Compound, Symmetry, Case, Method, Remark, Result
alpha-quartz SiO2, P3221, "N on O's site next to interstitial F, charge -1, spin 1/2, about C1 symmetry, nucleus: Si with 3 O at 1.66 to 1.72 Å, 1 F at 1.72 Å and 1 N at 1.73 Å, 1.73 Å from the atom with the most spin", r2SCAN on HSE06 geometries, -, net spin on the atom (in its Voronoi cell) -0.011 electrons
wurtzite aluminum nitride, -, "point defect Al_N, charge +1, spin 3/2, about C3v symmetry, nucleus: Al with 4 N at 1.85 to 1.95 Å and 1 Al at 2.61 Å, 4.58 Å from the atom with the most spin, mean of 3 alike", DD-PBE0 on HSE06 geometries, -, net spin on the atom (in its Voronoi cell) 0.011 electrons
diamond cubic Si, Fd-3m, "interstitial Hf, charge 0, spin 1, about C3v symmetry, nucleus: Si with 4 Si at 2.35 to 2.36 Å, 5.95 Å from the atom with the most spin, mean of 6 alike", PBEsol on HSE06 geometries, the ground state is unsure; sensitive to the k-mesh, net spin on the atom (in its Voronoi cell) 0.010 electrons
cubic gallium(III) arsenide, -, "Va_As-H_i complex, charge +1, spin 1/2, about Cs symmetry, nucleus: Ga with 3 As at 2.46 to 2.48 Å and 1 H at 2.79 Å, with the most spin", hybrid DFT (HSE06), this charge is never the stable one, net spin on the atom (in its Voronoi cell) 0.365 electrons; net s spin on the atom (in its PAW sphere) 0.104 electrons; net p spin on the atom (in its PAW sphere) 0.176 electrons
zinc-blende SiGe, F-43m, "B on Si's site next to a vacancy of Si, an ordered alloy, charge -1, spin 1, about Cs symmetry, nucleus: Ge with 3 Si at 2.42 to 2.43 Å, 3.54 Å from the atom with the most spin, mean of 2 alike", DD-PBE0 on HSE06 geometries, -, net spin on the atom (in its Voronoi cell) 0.285 electrons
A-type lanthana, -, "point defect C_O, charge -1, spin 1/2, on the O site with 6 La at a mean 2.73 Å, about D3d symmetry, nucleus: La with 6 O at 2.39 to 2.78 Å and 1 C at 2.73 Å, 2.73 Å from the atom with the most spin, mean of 6 alike", PBEsol on HSE06 geometries, -, net spin on the atom (in its Voronoi cell) 0.024 electrons
4H-silicon carbide, -, "Cl_C-Va_Si complex, 4H polytype, charge 0, spin 1/2, on the hexagonal site of C and the quasi-cubic site of Si, about C1 symmetry, nucleus: C with 4 Si at 1.88 to 1.90 Å, 2.91 Å from the atom with the most spin", r2SCAN on HSE06 geometries, -, net spin on the atom (in its Voronoi cell) 0.054 electrons
monoclinic hafnia, "P21/c, No. 14", "point defect Sn_Hf, charge +1, spin 1/2, about C1 symmetry, nucleus: Sn with 7 O at 2.03 to 2.33 Å, part of the defect, 2.16 Å from the atom with the most spin", hybrid DFT (HSE06), -, net spin on the atom (in its Voronoi cell) -0.006 electrons; net s spin on the atom (in its PAW sphere) -0.003 electrons; net p spin on the atom (in its PAW sphere) -0.006 electrons; net d spin on the atom (in its PAW sphere) -0.002 electrons; net f spin on the atom (in its PAW sphere) 0.001 electrons